Calculations on PS$_2$ (space group C2/m, No. 12) with HSE06+D3 yield a crystal density of 2.461 g/cm³, an average nearest-neighbor distance ⟨d$_{NN}$⟩ of 2.069 Å, an a-axis length of 12.20 Å, a b-axis lattice constant of 3.516 Å, a c of 6.623 Å and an angle between the a and c axes of the conventional cell of 115.4 degrees. With r2SCAN meta-GGA, we obtain for La4PtO8 (space group Cmmm) a crystal density of 7.748 g/cm³, an average nearest-neighbor distance ⟨d$_{NN}$⟩ of 2.142 Å, an a-axis length of 5.522 Å, a b-axis lattice constant of 12.66 Å, a c of 5.388 Å and an average of the 6 shortest interatomic distances from the Pt site of 2.011 Å. With DFT (PBEsol), we obtain for tantalum (space group Fm-3m, No. 225) a crystal density of 16.50 g/cm³, an average nearest-neighbor distance ⟨d$_{NN}$⟩ of 2.953 Å, an a-axis length of 4.177 Å and an average of the 12 shortest interatomic distances from the Ta site of 2.953 Å. Experiment gives Ta (Im-3m) a density of 16.69 g/cm³ (298 K). Calculations on La$_2$YCu$_3$O$_6$ (space group C2/m, No. 12) with r2SCAN meta-GGA yield a crystal density of 5.279 g/cm³, an average nearest-neighbor distance ⟨d$_{NN}$⟩ of 1.953 Å, an a-axis length of 6.470 Å, a b-axis lattice constant of 11.21 Å, a c of 6.064 Å and an angle between the a and c axes of the conventional cell of 110.8 degrees.